## AlCo₄Mn₃ (Im3̄m, cubic)
DFT (r2SCAN) results
D_calc: 7.80 g cm⁻³
decomposition energy ΔEd (compound minus competing phases): 41 meV/atom
cohesive energy per atom: 4.25 eV/atom
total density of states (TDOS) at EF: 0.51 per eV per atom

## wurtzite CdTe (P63mc)
r2SCAN+rVV10 results
D_calc: 5.75 g cm⁻³
decomposition energy ΔEd (compound minus competing phases): -285 meV/atom
cohesive energy per atom: 2.43 eV/atom
measured: density = 5.9 g/cm³ (wurtzite, 300 K); CdTe (zincblende, F-43m): cohesive energy = 2.08 eV per atom

## alpha-SeO₂
r2SCAN+rVV10 results
D_calc: 4.24 g cm⁻³
decomposition energy ΔEd (compound minus competing phases): -198 meV/atom
cohesive energy per atom: 3.55 eV/atom
measured: density = 4.16 g/cm³ (selenolite, calculated from X-ray cell)

## Ni₆Ca₂P₅ (I4/mmm, tetragonal)
DFT (r2SCAN) results
D_calc: 5.56 g cm⁻³
decomposition energy ΔEd (compound minus competing phases): 16 meV/atom
cohesive energy per atom: 4.59 eV/atom
total density of states (TDOS) at EF: 0.53 per eV per atom

## Ga₂NiZr₆ (P6̄2m, hexagonal)
DFT (r2SCAN) results
D_calc: 6.90 g cm⁻³
decomposition energy ΔEd (compound minus competing phases): 10 meV/atom
cohesive energy per atom: 5.39 eV/atom
total density of states (TDOS) at EF: 1.07 per eV per atom

## ScF₃ (Pm3̄m, cubic)
DFT (r2SCAN) results
D_calc: 2.59 g cm⁻³
decomposition energy ΔEd (compound minus competing phases): -4220 meV/atom
cohesive energy per atom: 5.92 eV/atom
measured: density = 2.5 g/cm³, cohesive energy = 5.86 eV per atom (heats of formation)

## Hf5Ga2C3 (R-3m)
DFT (r2SCAN) results
D_calc: 11.45 g cm⁻³
decomposition energy ΔEd (compound minus competing phases): 9 meV/atom
cohesive energy per atom: 6.94 eV/atom
total density of states (TDOS) at EF: 0.23 per eV per atom

## Ti₈ON₃ (C2/m, monoclinic)
DFT (r2SCAN) results
D_calc: 4.97 g cm⁻³
decomposition energy ΔEd (compound minus competing phases): 20 meV/atom
cohesive energy per atom: 6.13 eV/atom
total density of states (TDOS) at EF: 0.86 per eV per atom

## Li (Im-3m)
DFT (r2SCAN) results
D_calc: 0.55 g cm⁻³
decomposition energy ΔEd (compound minus competing phases): 0 meV/atom
cohesive energy per atom: 1.58 eV/atom
total density of states (TDOS) at EF: 0.43 per eV per atom
measured: density = 0.534 g/cm³ (at STP), cohesive energy = 159.3 kJ/mol

## Ti₄CN₃ (R3̄m, rhombohedral)
DFT (r2SCAN) results
D_calc: 5.29 g cm⁻³
decomposition energy ΔEd (compound minus competing phases): 11 meV/atom
cohesive energy per atom: 6.81 eV/atom
total density of states (TDOS) at EF: 0.35 per eV per atom

## Fe₄MnHf (F4̄3m, cubic)
DFT (r2SCAN) results
D_calc: 9.45 g cm⁻³
decomposition energy ΔEd (compound minus competing phases): 1 meV/atom
cohesive energy per atom: 4.84 eV/atom
total density of states (TDOS) at EF: 0.61 per eV per atom

## orthorhombic CdP₂
r2SCAN+rVV10 results
D_calc: 4.18 g cm⁻³
decomposition energy ΔEd (compound minus competing phases): -29 meV/atom
cohesive energy per atom: 2.98 eV/atom
measured: density = 4.19 g/cm³ (α, single crystal, directly measured density)